DFT results

r²SCAN+rVV10 predicts that C4H4N8 in P21/c, no. 14 has a formation enthalpy of 0.3 eV atom⁻¹. r²SCAN+rVV10 predicts that Rb2NaTlCl4 in P2/m, no. 10 has a formation enthalpy of -1.9 eV atom⁻¹. DFT-r2SCAN gives KPuO2 in R-3m, no. 166 a formation enthalpy of -2.7 eV atom⁻¹. DFT-r2SCAN gives Ba4RuIr2O10 in Cmc21 a formation enthalpy of -2.0 eV atom⁻¹. DFT-r2SCAN gives La6RhPt2 in P21/c, no. 14 a formation enthalpy of -0.8 eV atom⁻¹. r²SCAN+rVV10 gives K2CaUTe4 in P2/m a formation enthalpy of -1.4 eV atom⁻¹. DFT-r2SCAN predicts that Ba2AuZn in P4/mmm, no. 123 has a formation enthalpy of -0.4 eV atom⁻¹. DFT-r2SCAN predicts that Zr5CdPb3 in P63/mcm has a formation enthalpy of -0.4 eV atom⁻¹.